Simulation summary

[ωB97M-V/SMD//B3LYP-D4] ZrF₃-OZr(OH)₃ cluster model of ZrO₂ at the fourth transition state of its aqueous Zr-O bond cleavage by H₃PO₄, 3 further explicit waters, etchant at 1 mol/L, a path on which the metal first binds the new group; at this point: Zr-O breaks: bond order (Wiberg) of the Zr–O linkage to the departing fragment = 0.10
[ωB97M-V/SMD//B3LYP-D4] first transition state in the aqueous cleavage of the Zr-O bond of Zr(OSiH3)2(OH)-OSiH3 (a cluster model of a silicate of Zr) by HF2⁻, 3 further explicit waters, etchant at 1 mol/L, a path on which the metal first binds the new group; at this point: Zr-F forms and Zr-O breaks: bond order (Wiberg) of the Zr–O linkage to the departing fragment = 0.82, net atomic charge of the zirconium centre from intrinsic atomic orbitals = 1.75 e, IAO charge on the leaving O = -0.93 e, Wiberg bond order of the Zr–F bond being formed = 0.17